Computed values

At the PBEsol level, Y4GaZrS4 (#87) shows a bulk modulus of 100 GPa.